MnFe6Ge in P-6m2, Al substituting for Fe (site 2 of 2), 1 in 18
functional: hybrid DFT (HSE06)
remark: doubtful: the cell isn't fully relaxed
substitution energy E_sub: -0.62 eV

MgY2Te4 in C2/m, (010) surface plane, 10.6 Å film
functional: DFT (PBEsol)
specific surface energy: 0.57 J/m^2

SnTiNb2S8 in C2
functional: r2SCAN+SOC
D(E) averaged from about 0.4 eV below to about 0.4 eV above E_F: 0.435 states/eV per atom

Ca4Au3Bi in R-3m
functional: r2SCAN+D3(BJ)
D(E) averaged from about 0.4 eV below to about 0.4 eV above E_F: 0.456 states/eV per atom